First-principles data

Q: What does r²SCAN+rVV10 give for a free-standing (001) film of 6 cation layers cut from monoclinic (P21/c) ZrO2 (2×1 cell, bare, doped with 1 Be for Zr and 1 O vacancy per 54 Å² cell, dopants in the middle layers) (remark: not checked against measurements; the doped film is only metastable)?
A: The solution energy per Be, taking up wurtzite BeO and giving off monoclinic ZrO2 is 2.505 eV per Be and the abs. change in face-to-face E_vac offset (doped vs. undoped) is 0.27 eV.